Calculated properties

Task: estimate the RPBE//r2SCAN+rVV10 result for the reaction N(surface) + 3/2 Cl2(g) → 3 Cl(surface) + 1/2 N2(g) on initially bare β-Si3N4(10-10), after replacing 1.5 N per nm² by 3 Cl each (1.32 nm² cell) (remark: not checked against measurements; a rebuilt layer, which a real surface needn't reach).
Answer: average reaction energy from zero to this coverage -6.57 eV